First-principles data

compound, case, method, remark, ¹⁷O C_Q [MHz]
low-density a-InGaZnO4 (ρ = 4.75 g/cm³), "O atom (bonded to 2 In and 2 Ga; 3.35 Å from the defect) at an O vacancy (charge 0; the missing O was bonded to 1 In, 1 Ga and 1 Zn; nearest metals In at 1.7 Å, Ga at 1.7 Å, Zn at 2.4 Å, Ga at 3.0 Å and Zn at 3.7 Å)", HSE06 on r2SCAN geometries, such values missed their lab check; a learned potential made the glass, 4.19